Calculated properties

Calculations on Mg2AuRh intermetallic (#123) with r2SCAN+rVV10 (remark: doubtful) yield an average Fermi velocity of 6.247 10⁵ m/s.